rhombohedral WZnPb<sub>2</sub>O<sub>6</sub> (space group R3, No. 146) / HSE06 / theoretical smallest direct gap 3.97 eV
tetragonal CsBS<sub>2</sub> (space group I4/mcm, No. 140) / r2SCAN+rVV10 / theoretical smallest direct gap 3.87 eV